DFT results

MnFeRhGe (F-43m) (-2.4% biaxial strain in the (111) plane) was studied in LDA, where its net magnetization equals 1.0 μ_B/atom.
Within r²SCAN, Na4NpO5 (I4/m) is found to have a net magnetization of 0.1 μ_B/atom.